DFT results

1. Eu2Hg6Al (C2/m): PBE+U lattice constant a 10.45 Å, cell parameter along the b axis 8.287 Å, cell length c 11.38 Å, conventional-cell β 93.10 degrees
2. C5Si7 (P3m1): DFT-PBEsol lattice constant a 3.127 Å, cell length c 16.58 Å, ρ 3.034 g/cm^3, mean distance to the closest neighbouring atom 1.854 Å, min. Si–1NN distance 1.883 Å, distance from silicon to the furthest atom in its first coordination sphere 1.927 Å